First-principles data

| compound | symmetry | system | method | nearest-neighbour Pd–N distance, charge state -1 [angstrom] | off-center displacement of Pd (charge state -1) [angstrom] | nearest-neighbour Pd–N distance, charge state -2 [angstrom] | off-center displacement of Pd (charge state -2) [angstrom] | nearest-neighbour Pd–N distance, charge state -3 [angstrom] | off-center displacement of Pd (charge state -3) [angstrom] |
|---|---|---|---|---|---|---|---|---|---|
| ordered In0.125Al0.875N | Cm | Pd_In center, chemically ordered alloy | DD-RSH-CAM | 2.11 | 0.05 | 2.13 | 0.31 | 2.12 | 0.51 |